DFT results

r2SCAN run on TaCuZnGa intermetallic (#47) finished: electronic density of states N(EF) with SO coupling = 0.31 per eV per atom